compound	space group	system	functional	theoretical Eg [eV]
La2OSe2 (110)	Cmc21, No. 36	12.0 Å thick	HISS	2.6
TaCo6Al5	Cmmm	-	HSE06	0.0
HgCu2SiS2Se2	P1, No. 1	-	r2SCAN	0.4
AlScGe (100)	P4/nmm, No. 129	7.7 Å thick	HSE06	0.0
Lu4S3O4	Amm2	-	HSE06	3.0
Y3MgN (10-10)	R-3c, No. 167	7.9 Å thick	HSE06	0.0
Sc2SeS	R3m	-	HSE06	0.0
ordered In0.5Ga0.5AlO3 (001)	C2/c, No. 15	5.2 Å thick	HSE12s+SOC	3.3